DFT results

| Compound | Symmetry | Theory | Remark | ΔH_mix relative to Cs2Ba2AsSb (P4mm) and Rb2Ba2AsSb (P4mm) [meV per atom] |
|---|---|---|---|---|
| CsRbBa2AsSb | P4mm | PET-OMat-S (machine-learned potential) | - | -0.925 |
| tetragonal As2 Ba4 Cs1 Rb3 Sb2 | I4mm, #107 | LDA | doubtful: it includes the strain energy of another functional's geometry | 0.220 |